First-principles data

1. hexagonal La2O3, nearest-neighbor F(O)–N(O) pair, charge -1, spin 1/2, on the O site with 6 La at a mean 2.73 Å and the O site with 4 La at a mean 2.39 Å, about Cs symmetry, nucleus: La with 1 N at 2.33 Å, 5 O at 2.35 to 2.89 Å and 1 F at 2.82 Å, 3.73 Å from the atom with the most spin, mean of 2 alike: r2SCAN on HSE06 geometries (remark: hardly checked against measurements for such a metal; this charge is never the stable one; the defect's images may have set the spin's place; the orbital term is left out, and may be large; the isotropic part lacks core polarization) isotropic HFCC for lanthanum-139 -11.4 MHz, anisotropic ¹³⁹La hyperfine coupling constant b (A∥ = a + 2b) 1.91 MHz